Calculated properties

Q: What does optB86b-vdW give for a bilayer of BiTeI (Te-Bi-I from the bottom) on BiTeI (I-Bi-Te from the bottom) in AcB BaC stacking (site order: bottom to top, uppercase = anion) (remark: not checked against measurements; sensitive to the choice of valence shells)?
A: The energy relative to AcB CbA stacking is 102.58 meV per unit cell and the interlayer spacing between the facing atomic planes is 3.954 Å.